{"compound": "WCrCoIr", "space_group": "Pmmm, no. 47", "method": "r²SCAN", "Co–Ir nearest-neighbor distance [Å]": 2.64, "W–Cr nearest-neighbor distance [Å]": 2.64}
{"compound": "Nb3Fe", "space_group": "P21/m", "method": "r²SCAN", "Nb–Fe nearest-neighbor distance [Å]": 2.46}
{"compound": "Ba₂Sn", "space_group": "Fm3̄m, no. 225", "method": "r²SCAN", "Ba–Sn nearest-neighbor distance [Å]": 3.65}
{"compound": "NaHoCr₂O₈", "space_group": "I4̄m2, no. 119", "method": "r²SCAN", "Cr–O nearest-neighbor distance [Å]": 1.64, "Ho–O nearest-neighbor distance [Å]": 2.30, "Na–O nearest-neighbor distance [Å]": 2.35}
{"compound": "Rb₄U₃PuTe₈", "space_group": "R3̄m, no. 166", "method": "r2SCAN+rVV10", "Pu–Te nearest-neighbor distance [Å]": 3.18, "U–Te nearest-neighbor distance [Å]": 3.18, "Rb–Te nearest-neighbor distance [Å]": 3.63}
{"compound": "Sc₄FeAl", "space_group": "C2/c, no. 15", "method": "r²SCAN", "Sc–Fe nearest-neighbor distance [Å]": 2.65, "Sc–Al nearest-neighbor distance [Å]": 2.95}
{"compound": "RbTlNpF₆", "space_group": "P3̄1c, no. 163", "method": "r²SCAN", "Np–F nearest-neighbor distance [Å]": 2.17, "Tl–F nearest-neighbor distance [Å]": 2.79, "Rb–F nearest-neighbor distance [Å]": 2.86}
{"compound": "Ba₂NiPdSb₂", "space_group": "P6̄m2, no. 187", "method": "r2SCAN+rVV10", "Ni–Sb nearest-neighbor distance [Å]": 2.60, "Pd–Sb nearest-neighbor distance [Å]": 2.60, "Ba–Pd nearest-neighbor distance [Å]": 3.58}
{"compound": "BaMgIn", "space_group": "C2/m, no. 12", "method": "r²SCAN", "In–In nearest-neighbor distance [Å]": 2.95, "Mg–In nearest-neighbor distance [Å]": 3.05, "Ba–Mg nearest-neighbor distance [Å]": 3.60}
{"compound": "ScNi₂P₂", "space_group": "P4/nmm, no. 129", "method": "r²SCAN", "Ni–P nearest-neighbor distance [Å]": 2.18, "Sc–P nearest-neighbor distance [Å]": 2.92}
{"compound": "Sc8IrSn2", "space_group": "C2/m", "method": "r²SCAN", "Sc–Ir nearest-neighbor distance [Å]": 2.63, "Sc–Sn nearest-neighbor distance [Å]": 2.95}
{"compound": "Na₂TlSbBr₆", "space_group": "R3, no. 146", "method": "r2SCAN+rVV10", "Sb–Br nearest-neighbor distance [Å]": 2.78, "Na–Br nearest-neighbor distance [Å]": 2.89, "Tl–Br nearest-neighbor distance [Å]": 3.22}